Crystal	Case	Functional	Remark	Result
hexagonal gallium(III) nitride	vacancy-hydrogen pair (V_{Ga}–Hᵢ), charge +1, spin 3/2, about Cs symmetry, nucleus: H with 1 N at 1.02 Å, part of the defect, 2.7 Å from the atom with the most spin	PBEsol on HSE06 geometries	a state with opposed spins is lower; the ground state is unsure	isotropic component of the ¹H hyperfine tensor 1.02 MHz; T(¹H) (A∥ = A_iso + 2T) 1.04 MHz; spin density integrated over the atom's Voronoi cell 0.024 electrons
bare α-Al2O3(0001)	C atom (bonded to 2 H, C and Al; C-C 1.54 Å, C-Al 1.99 Å) of intact adsorbed AlEt3, coverage 0.73 per nm²	r2SCAN ΔSCF on r2SCAN+rVV10 geometries	not checked against measurements; at best metastable, as a reacted form is lower	C 1s BE shift from C bound to 2 H, C and Al in gas-phase TEAl -0.72 eV; initial-state part of the C 1s shift (relative to C bonded to 2 H, C and Al in gaseous AlEt3) 0.15 eV; final-state (screening) part of the C 1s shift (relative to C bonded to 2 H, C and Al in gaseous AlEt3) -0.87 eV